First-principles data

* RuCp2 adsorbed on hydroxylated α-Al2O3(0001), with 15.3 bridging OH per nm², coverage 0.73 per nm², intact: r²SCAN+rVV10 surface preparation energy (distortion to the adsorption geometry) 0.02 eV, adsorbate preparation energy 0.02 eV, adsorbate-surface interaction energy E_int at the adsorbed geometry -0.87 eV, nonlocal correlation contribution to the adsorption energy (dispersion) -0.45 eV
* acid ionization [Cu(C4H4O6)(H2O)3](aq) ⇌ H⁺(aq) + [Cu(C4H3O6)(H2O)3]⁻(aq), ligand, in any protonation state: L-tartrate: ωB97M-V/SMD//B3LYP-D4 with no outer waters and a literature proton hydration energy (remark: this method missed its lab check; the method's mean absolute error on like measurements is 4.1 log units) acid dissociation constant (pKa) at 25 °C 7.5, standard reaction Gibbs energy at 25 °C 42.9 kJ/mol
* silanol-terminated SiO2(101) in the α-cristobalite structure, α_OH = 4.9 OH/nm² (single silanols only), reaction O-AlEt2* + H2O → O-AlEt(OH)* + C2H6 (co-reactant's ligand exchange; following O-H* + AlEt3 → O-AlEt2* + C2H6; the grafted Al is bonded to one O and one OH of the surface), 1.63 nm² cell: HSE06-D3(BJ)//r²SCAN+rVV10 (remark: r2SCAN+rVV10 missed its lab check on barriers) energy barrier measured from the adsorbed state 0.80 eV, E_TS relative to separated reactants -0.21 eV, reverse barrier height with respect to the products in their adsorbed state 1.15 eV
* gas-phase dissociative electron attachment e⁻ + AlMe3(PH3) → AlMe2(PH3)⁻ + CH3: r²SCAN-D4//ωB97X-D3(BJ) (remark: not checked against measurements) thermochemical threshold at 0 K 2.67 eV
* Cu [Fm-3m, no. 225], interstitial H paired with interstitial N, 108-site supercell, 2.70 Å apart, sharing 2 host neighbours, H beside 6 Cu, N beside 6 Cu: DFT (r2SCAN) (remark: not checked against measurements) E_b (positive if bound) -0.023 eV
* amorphous In-Zn mixed oxide with a molar In-to-Zn ratio of 1:1, In atom (neighbours O at 2.12, 2.12, 2.16, 2.17 and 2.19 Å; nearest metal Zn at 2.99 Å; 4.8 Å from the defect) at an O vacancy (charge +1; the missing O was bonded to 3 In and 1 Zn; nearest metals Zn at 1.8 Å, In at 2.1 Å, In at 2.1 Å, In at 2.9 Å and In at 3.1 Å): HSE06 on r²SCAN geometries (remark: a learned potential made the glass; it may ionize in a larger cell; this form is never the stable one in HSE06) atomic s spin population ρ_s in the PAW sphere 0.002 electrons, p-orbital spin population in the atom's PAW sphere 0.001 electrons, atomic d spin population ρ_d within the PAW radius 0.000 electrons
* InMe3 adsorbed on β-Si3N4(0001) with 6.0 NH2 and 6.0 NH per nm², coverage 0.67 per nm², intact: CCSD(T)-corrected RPA+rSE//r²SCAN+rVV10 (remark: not checked against measurements) energy of adsorption, negative when adsorption is favorable -0.98 eV
* the aqueous cleavage of the Si-Ge bond of Si(GeH3)2F-GeH3 (a cluster model of SiGe) by F⁻, 3 further explicit waters, etchant at 1 mol/L, associative path: ωB97M-V/SMD//B3LYP-D4 (remark: this method missed its lab check; the change with temperature is unreliable; ωB97M-V's barriers for Ge and SiGe are far above those from measured etch rates) free energy of activation ΔG_act (80 °C, max. rise from reactants or any prior minimum) 62.8 kJ/mol, base-10 logarithm of the per-bond Eyring rate in s⁻¹ at 80 °C and an etchant concentration of 1 mol L⁻¹ 3.6
* amorphous In-Zn mixed oxide with a molar In-to-Zn ratio of 1:5, Zn atom (bonded to 4 O at 1.91 to 2.12 Å), defect-free, quenched sample 2: HSE06 on r²SCAN geometries (remark: such values missed their lab check; a learned potential made the glass) nuclear quadrupole coupling constant C_Q of ⁶⁷Zn 27.0 MHz
* reaction CoBr(CO)2(g) → CoBr(CO)(g) + CO(g): CCSD(T)//ωB97X-D3(BJ) (remark: not checked against measurements) energy required to break the bond at T = 0 K 0.99 eV
* Ge(100)-(2×1), with one H on each dimer atom, etch step (*Ge)2(*GeH)GeH + H2(g) → (*Ge)2GeH2 + *GeH2 (H2 breaking the Ge-Ge dimer bond), 1.28 nm² cell: r²SCAN+rVV10 (remark: its k-points omit Γ, so the gap may be too wide) calculated energy gap E_g of the thin slab with its surface states prior to the reaction 1.38 eV, calculated electronic gap of the thin slab model at the TS geometry, counting surface states 0.94 eV, calculated electronic band gap of the product-adsorbed thin slab, with surface states included 1.48 eV
* the gas-phase dissociative electron attachment e⁻ + Ir(acac)(C2H4) → Ir(C2H4) + acac⁻, acac: acetylacetonato: ωB97M-V//ωB97X-D3(BJ) (remark: not checked against measurements) thermochemical threshold at 0 K 0.95 eV
* amorphous In-Ga-Zn-O (In:Ga:Zn = 1:1:2), Zn atom (bonded to 3 O; to 4 O without the defect; 3.48 Å from the defect) at an O vacancy holding two H (charge 0; as two H on metals; the missing O was bonded to 3 In and 1 Zn; nearest metals In at 2.1 Å, Zn at 2.3 Å, In at 2.5 Å, In at 2.6 Å and Zn at 3.4 Å): DFT (r2SCAN) (remark: not checked against measurements; a learned potential made the glass; includes a lasting rearrangement of the glass; with the core hole its sign may differ) initial-state Zn 1s core-level shift (CLS) from the mean Zn binding energy in the defect-free film 0.88 eV, initial-state contribution to the Zn 1s binding energy shift, referenced to the same atom with no defect present 0.85 eV
* reaction ZrI3* → ZrI2* + I* on Si-terminated ZrSi2(021) (axes c < a < b): RPBE//rev-vdW-DF2 (remark: this method puts whole depositions too far uphill) energy of reaction with all species adsorbed separately -0.24 eV
* bare Ru(0001) slab, reaction [C6H15O3Si]* + Ru(tmm)(CO)3 → [C6H15O3Si]Ru(tmm)(CO)2* + CO (Ru(tmm)(CO)3 = tricarbonyl(trimethylenemethane)ruthenium) at a full inhibitor layer of trimethoxy(propyl)silane (bound by Si(nPr)(OMe)3 → SiC6H15O3* + ½ H2; 1.9 per nm²), 1.57 nm² cell: r²SCAN+rVV10 (remark: an unconfirmed saddle) interatomic distance between the reacting ruthenium and oxygen atoms at the transition state 3.27 Å, interatomic distance between the reacting ruthenium and carbon atoms at the transition state 3.30 Å
* amorphous Ga-Zn mixed oxide with a molar Ga-to-Zn ratio of 1:5, Zn atom (neighbours O at 1.93, 2.05, 2.12 and 2.13 Å; H at 1.70 Å; nearest metal Zn at 3.04 Å; 1.7 Å from the defect) at interstitial H (charge 0; as H on metal; nearest metals Zn at 1.7 Å, Zn at 1.7 Å, Ga at 2.9 Å, Zn at 3.0 Å and Zn at 3.1 Å): HSE06 on r²SCAN geometries (remark: a learned potential made the glass; the structure isn't a minimum in HSE06; this form is never the stable one in HSE06) atomic s spin population ρ_s in the PAW sphere -0.012 electrons, p-orbital spin population in the atom's PAW sphere -0.014 electrons, atomic d spin population ρ_d within the PAW radius 0.098 electrons
* F_O substitutional defect in an Pt(111)/amorphous HfO2/Pt(111) metal-insulator-metal stack, 2.7 Å from the electrode's outer plane at interface 1, at a site bonded to 2 Hf + 1 Pt, 9.9×10¹³ per cm²: DFT-PBEsol (remark: one site in one model) Bader charge transfer from defect to electrode, in electrons gained by the electrode 0.41, Bader charge of the F atom -0.77 e
* CH3NHCH(a) → CH3NHC(a) + H(a) on the Ni(111) facet: r²SCAN+rVV10//rev-vdW-DF2 (remark: not checked against measurements) energy of reaction with all species adsorbed separately -0.58 eV
* gaseous ZnMe(CH2Ph)⁻, doublet, anion of: (benzyl)(methyl)zinc: ωB97X-D3(BJ) (remark: the ion is at best metastable) Hirshfeld partial charge on zinc -0.03 e, Hirshfeld charge on the CH₃ ligand -0.40 e, Hirshfeld charge on the benzyl ligand -0.56 e, Hirshfeld spin on Zn 0.71, Hirshfeld spin population on the methyl ligand 0.13, Hirshfeld spin population on the benzyl ligand 0.16
* gas-phase reaction Al(CH3CH(CH3)O)(CH3)2 + Si(OH)2(OSiH3)2 → Al(OSi(OH)(OSiH3)2)(CH3CH(CH3)O)(CH3) + CH4, second reactant: a molecular model of a geminal silanol; surface modeled: silica: ωB97X-D3(BJ) (remark: the new group bends back onto the metal, which a surface may not allow) ΔS_rxn at 298 K and 1 bar -112.7 J/(mol K), ZPE contribution to the enthalpy of reaction 7.4 kJ/mol
* interstitial N2 in amorphous InGaZnO_x (In:Ga:Zn = 2:1:3), at a site beside a void where it rests at charge 0 as an N2 molecule, with N bonded to no metal, and N bonded to Zn at 2.48 Å, Fermi level at the conduction band minimum, against N2 gas: HISS (remark: a learned potential made the glass; not checked against measurements; without dispersion; one site in one model) charged-state formation energy (q = 0) 1.46 eV
* wurtzite ZnO doped with 8.33% Ca on the cation sites, (0001) film at +3% biaxial strain, one quasi-random Zn44Ca4O48 cell: r²SCAN+rVV10 (remark: not checked against measurements) static relative permittivity ε_r normal to c at constant strain 9.17, κ_33 (static, fixed strain) 10.84
* wurtzite Al0.83Sc0.17N doped with 50% Ga on the cation sites, stress-free, one quasi-random Ga24Al16Sc8N48 cell, single domain: DFT (LDA) (remark: not checked against measurements) 33 component of the piezoelectric stress tensor e 1.50 C/m2, 31 component of the piezoelectric stress tensor e -0.60 C/m2, 15 component of the piezoelectric stress tensor e -0.33 C/m2, effective thin-film piezoelectric coefficient e31,f -1.21 C/m2
* bare amorphous InGaZnO4, surface Ga atom (bonded to 3 O, and to C of the adsorbate; 1.5 Å below the adsorbate-free surface's top heavy atom) beside reacted GaMe3 (split into C2H6Ga (on O) and CH3 (on Ga)), coverage 0.86 per nm²: r²SCAN ΔSCF on r²SCAN+rVV10 geometries (remark: its lab check passed, but had no case like this; one small patch, and a learned potential made the glass; its calibration, in a metal, may not carry over; other products may be lower) Ga 2p3/2 binding energy (referenced to the vacuum level of the adsorbate-free surface, calibrated to one measured line) 1122.34 eV
* gas-phase reaction Ge(OMe)4 + NH3 → Ge(NH2)(OMe)3 + MeOH: ωB97M-V//PBE0-D3(BJ) (remark: not checked against measurements) reaction enthalpy at 298 K 21.0 kJ/mol, ΔG (298 K, 1 bar) 13 kJ/mol, ΔG (500 K, 1 bar) 6 kJ/mol, ΔG (700 K, 1 bar) -3 kJ/mol
* gas-phase dissociative ionization e⁻ + SnEt3 → SnEt2⁺ + C2H5 + 2 e⁻: CCSD(T)//ωB97X-D3(BJ) (remark: not checked against measurements) thermochemical threshold at 0 K 9.02 eV
* Si-terminated hexagonal MoSi2(10-11) with adsorbed MoOI: rev-vdW-DF2 vibrational zero-point energy change accompanying adsorption 0.05 eV, net Bader charge of the adsorbate -1.12 e, adsorption-induced work function change at a coverage of one adsorbate per 1.07 nm² -0.20 eV, highest adsorbate normal-mode frequency (harmonic approximation) 607 1/cm
* wurtzite GaN co-doped with Ca (4.17% of cation sites) and Hf (4.17% of cation sites), stress-free, one quasi-random Ga44Ca2Hf2N48 cell: r²SCAN+rVV10 average Born effective charge of N perpendicular to the c axis -2.67 e, mean Z*_zz of N (z ∥ c) -2.82 e
* wurtzite AlN with In on 33.3% of the cation sites, (0001) film at +1% biaxial strain, one quasi-random Al32In16N48 cell: DFT (LDA) (remark: the same calculation in r2SCAN+rVV10 missed its lab check) ordinary component of the high-frequency dielectric tensor, E ⊥ c 5.38, ε∞ (E ∥ c) 5.60
* gas-phase dissociative electron attachment e⁻ + SnMe(CF3) → SnMe⁻ + CF3: r²SCAN-D4//ωB97X-D3(BJ) (remark: not checked against measurements) thermochemical threshold at 0 K 1.24 eV
* hydroxylated monoclinic ZrO2(-111), with 4.5 bridging OH per nm², O atom (bonded to C, and to Zr of the surface) of intact adsorbed Mo(CO)6, coverage 0.75 per nm²: r²SCAN ΔSCF on r²SCAN+rVV10 geometries (remark: its lab check passed, but had no case like this) O 1s binding energy (referenced to the vacuum level of the adsorbate-free surface, calibrated to one measured line) 539.11 eV, O 1s BE shift from the substrate signal 4.44 eV, initial-state contribution to the O 1s core-level shift relative to the substrate peak 3.70 eV, O 1s final-state shift vs. the substrate line 0.74 eV
* gas-phase dissociative electron attachment e⁻ + TiCp(NH2) → Ti(NH2)⁻ + Cp: PBE0-D3(BJ)//ωB97X-D3(BJ) (remark: not checked against measurements) thermochemical threshold at 0 K 3.74 eV